Calculated properties

## monoclinic Ce2RhIr intermetallic (P21/m)
r2SCAN results
D(E_F) with spin-orbit interaction: 1.27 per eV per atom